First-principles data

Rh3AgGa2 [P4/mmm, no. 123] by BEEF-vdW -> density of states within about 0.4 eV of the Fermi level 0.524 states/eV per atom
Co2Sn3Pb [Fmm2, no. 42], at 6 GPa by PBEsol (remark: without LO-TO splitting) -> highest zone-center phonon frequency 240 cm-1
B1 KF by GLLB-SC -> calculated smallest direct gap 12.41 eV; vs expt.: band gap = 10.7 eV (rocksalt)
MAX-phase Zr2InN by PET-OMat-S (machine-learned potential) (remark: without LO-TO splitting) -> highest zone-center phonon frequency 497 cm-1
CdHgTe2 [R3m] by Stillinger-Weber (force field) -> volume 33.8 Å³/atom
BaAuCu [P-6m2, no. 187] by PET-OMat-S (machine-learned potential) -> shear modulus (Hill average) 18.60 GPa, Young's modulus (Hill average) 48.94 GPa, elastic constant C11 73.73 GPa, elastic constant C12 42.10 GPa, elastic constant C13 28.08 GPa, elastic constant C33 60.53 GPa
K2Ba2BiSb [P-4m2, no. 115] by DSH -> calculated band gap 1.88 eV
Cr2Ta2C3 [C2/m] by PET-OMat-S (machine-learned potential) -> formation energy -0.42 eV/atom